Calculated properties

Calculations on Br2FIn [Immm] with HSE06 hybrid DFT yield a theoretical band-gap energy of 3.7 eV.
Calculations on Zr4Co7Ge6 [Im-3m] with r2SCAN meta-GGA yield a Zr 4d electron count per atom (filled states) of 3.2, a DOS-weighted average of E − EF over occupied Zr 4d states of -3.00 eV, a Co 3d electron count per atom (filled states) of 7.9, a DOS-weighted average of E − EF over occupied Co 3d states of -2.15 eV, a Ge 4s electron count per atom (filled states) of 1.4 and a DOS-weighted average of E − EF over occupied Ge 4s states of -9.60 eV.
Calculations on CsHg2I6Na [R-3] with r2SCAN+rVV10 yield a distance between the nearest mercury and iodine atoms of 2.74 Å, a distance between the nearest sodium and iodine atoms of 3.15 Å and a distance between the nearest cesium and iodine atoms of 3.80 Å.
With r2SCAN meta-GGA, we obtain for Ag17BaCa [R3m] a Ba 5d partial density of states at the Fermi level per eV per Ba atom of 0.46, a Ca 3d partial density of states at the Fermi level per eV per Ca atom of 0.29 and an Ag 4d partial density of states at the Fermi level per eV per Ag atom of 0.031.
Calculations on Fr2FeF6 [I4/mmm] with r2SCAN+U yield an energy above the convex hull of 0.0 meV atom⁻¹, a ρ of 5.31 g/cm^3 and a SOC-corrected formation energy of -2.636 eV per atom.
With r2SCAN meta-GGA, we obtain for AuRh5Sc6 [Cmmm] a distance between the nearest scandium and rhodium atoms of 2.77 Å and a distance between the nearest scandium and gold atoms of 2.83 Å.
Calculations on LiAgMoCl6 [P-31c] with r2SCAN+U yield a theoretical Eg (direct) of 0.50 eV.
With r2SCAN+rVV10, we obtain for Ba8SSe3Te4 [R-3m] an electron effective mass mn* (density of states) of 0.97 m0, a NC (300 K) of 2.4e+19 per cm³, a ΔE to next CB of 0.00 eV, a valence-band hole effective mass of 0.80 m0, a valence band DOS mass of 1.4 m0 and an effective density of states at the valence band edge at 300 K of 4e+19 per cm³.
Calculations on HfAl2 [I41/amd] with r2SCAN meta-GGA yield a total DOS at the Fermi energy calculated with SOC of 0.25 per eV per atom and a cohesive energy with SOC of 4.88 eV per atom.
Calculations on ThCmO4 [I41/amd] with r2SCAN meta-GGA yield a m* of holes parallel to the (001) plane of 1.4 m0 and a c-axis hole effective mass of 3.2 m0.
With r2SCAN meta-GGA, we obtain for Ru2Rh6Pt [C2/m] an ε2^inter(3 eV) of 17 and an ε2^inter(5 eV) of 3.9.
With r2SCAN+U, we obtain for Br8KPu2Tl [P2/m] a distance between the nearest plutonium and bromine atoms of 2.82 Å, a distance between the nearest potassium and bromine atoms of 3.22 Å and a distance between the nearest thallium and bromine atoms of 3.25 Å.
Calculations on Rh2HfGe [I4/mmm] with r2SCAN meta-GGA yield a mean Bader basin volume V_Bader of Rh of 17.1 Å3, a mean Bader basin volume V_Bader of Hf of 12.0 Å3 and a mean Bader basin volume V_Bader of Ge of 15.0 Å3.
Calculations on B2MoO6Pb [R-3] with r2SCAN+U yield a magnetic moment of 0.2 μ_B/atom.
With r2SCAN meta-GGA, we obtain for FePTi [Pnma] a site-averaged Fe spin moment (incl. induced contributions) of 1.79 Bohr magnetons.
Calculations on CsLuO8Se2 [P-3] with r2SCAN meta-GGA yield a mean Bader effective charge QB of Cs of 0.92 e, a mean Bader effective charge QB of Lu of 2.33 e, a mean Bader effective charge QB of Se of 3.03 e and a mean Bader effective charge QB of O of -1.16 e.
With r2SCAN meta-GGA, we obtain for LiTaO3 [Pnma] a r2SCAN gap without SOC of 3.18 eV. As measured, LiTaO3 (R3c) has a band gap of 4.7 eV.
Calculations on Cl6Fe2Na [C2] with r2SCAN+U+rVV10 yield an electron effective mass mn* (density of states) of 13 m0, a NC (300 K) of 1.2e+21 per cm³, a gap to the next-higher conduction band in the same spin channel of 0.02 eV, a valence-band hole effective mass of 31 m0, a valence band DOS mass of 15 m0 and an effective density of states at the valence band edge at 300 K of 1.4e+21 per cm³.
Calculations on Al3GeSc2 [R-3m] with r2SCAN meta-GGA yield a mean Bader basin volume V_Bader of Sc of 12.9 Å3, a mean Bader basin volume V_Bader of Al of 17.4 Å3 and a mean Bader basin volume V_Bader of Ge of 27.9 Å3.
With r2SCAN meta-GGA, we obtain for Ca8In2Sn [C2/m] an In 5s electron count per atom (filled states) of 1.6, a DOS-weighted average of E − EF over occupied In 5s states of -5.54 eV, an In 5p electron count per atom (filled states) of 4.0, a DOS-weighted average of E − EF over occupied In 5p states of -1.38 eV, a Sn 5s electron count per atom (filled states) of 1.7 and a DOS-weighted average of E − EF over occupied Sn 5s states of -7.46 eV.
With r2SCAN meta-GGA, we obtain for AgPtScO4 [Imma] an elastic stiffness C44 of 31.2 GPa, an elastic stiffness C55 of 39.1 GPa and an elastic stiffness C66 of 21.1 GPa.
Calculations on BGaH3KO10P2 [C2/c] with r2SCAN meta-GGA yield a formation enthalpy of -2.1 eV per atom.
With r2SCAN+rVV10, we obtain for C10H8ClN3O4 [P-1] a C 2p electron count per atom (filled states) of 2.5, a normalized first moment of the occupied C 2p projected density of states about the VBM of -5.30 eV, a H 1s electron count per atom (filled states) of 0.7, a normalized first moment of the occupied H 1s projected density of states about the VBM of -5.44 eV, an O 2p electron count per atom (filled states) of 4.4 and a normalized first moment of the occupied O 2p projected density of states about the VBM of -3.60 eV.
With r2SCAN meta-GGA, we obtain for CoMnNpP2 [I-4m2] a magnitude of the Np spin magnetic moment with spin-orbit coupling of 3.36 Bohr magnetons and a magnitude of the Mn spin magnetic moment with spin-orbit coupling of 0.34 Bohr magnetons.
With r2SCAN meta-GGA, we obtain for GeRu2 [Pnma] an incompressibility of 255 GPa.
Calculations on FeRhTi6 [I4/mmm] with r2SCAN meta-GGA yield a g(EF) of 1.17 per eV per atom.
With r2SCAN+rVV10 shifted to the HSE06 gap, we obtain for C32H30N4O10 [P-1] a n(589 nm) at 27° from the a axis of 1.57, an index of refraction at 589 nm for light polarized 17° from the c-axis of 1.91 and a RI at 589 nm (vibration direction 43° from b) of 2.11.
Calculations on Ag2Ca4Pd [R-3m] with r2SCAN meta-GGA yield a mean Bader effective charge QB of Ca of 1.29 e, a mean Bader effective charge QB of Pd of -1.65 e and a mean Bader effective charge QB of Ag of -1.76 e.
Calculations on C9H13N5O6 [P-1] with r2SCAN + spin-orbit coupling yield a spin splitting ΔEVB of 0.00 meV, a coefficient α of the SOC-induced valence-band spin splitting of 0.00 eV Å, a conduction-band spin splitting of 0.00 meV and a conduction-band spin-splitting coefficient α of 0.00 eV Å.
With r2SCAN meta-GGA, we obtain for Ca2S3Sn [Immm] a V/N of 24 Å³/atom.
With r2SCAN meta-GGA, we obtain for Al3Ga2Zn2 [P-1] a V/N of 17 Å³/atom.
With r2SCAN meta-GGA, we obtain for Ge6Mn4Zr [Fmm2] (remark: metallic, and in good metals electrons carry most of the heat) a Pugh's ductility index (B/G) of 1.88, a longitudinal elastic wave velocity (vl) of 4.84 km/s, a speed of sound (transverse waves) of 2.70 km/s, an average acoustic velocity of 3.01 km/s, a Debye temp. of 355 K and a minimum lattice thermal conductivity of 0.90 W/m-K.